RPBE//rev-vdW-DF2 predicts that the reaction Hacac* → acac* + H* on Si-terminated MnP-type RhSi(011) (axes b < a < c) (Hacac: acetylacetone (enol), acac: acetylacetonate) (remark: not checked against measurements) has a reaction energy (each species adsorbed separately) of -0.15 eV.
rev-vdW-DF2 gives the reaction Me-amd* + H2O* → HMe-amd* + OH* on Ru(10-11) (HMe-amd: N,N'-dimethylacetamidine, Me-amd: N,N'-dimethylacetamidinate) (remark: not checked against measurements) a reaction energy (each species adsorbed separately) of -0.33 eV.
rev-vdW-DF2//r2SCAN+rVV10 predicts that the reaction ZrCp(NMe2)3 → Zr(C5H5)(NMe2)2* + NMe2* (ZrCp(NMe2)3 = (cyclopentadienyl)tris(dimethylamido)zirconium) on amorphous HfO2 with 6.7 OH per nm² (1.19 nm² cell) (remark: not checked against measurements; one patch of a glass that a learned potential made) has a reaction energy (from the separated reactants to the adsorbed products) of -0.15 eV.
r2SCAN+rVV10//rev-vdW-DF2 gives the decomposition of adsorbed BHN(C(CH3)(NCH(CH3)2))(CH(CH3)2) to adsorbed N,N'-diisopropylacetamidinate and adsorbed BH on Cu(111) (iPr-amd: N,N'-diisopropylacetamidinate) (remark: not checked against measurements) a reaction energy (each species adsorbed separately) of 0.97 eV.